DFT results

Compound, Symmetry, System, Theory, Result
C2H6Cl2SO, P2_1, -, r2SCAN+D3(BJ), d_min(H–first shell) 1.086 Å; maximum first-shell bond length around hydrogen 1.090 Å
TaRh5, Cmmm, +1% biaxial (010) strain at constant perpendicular cell length, r2SCAN+SOC, D(E) averaged from about 0.2 eV below to about 0.2 eV above EF 0.764 states/eV per atom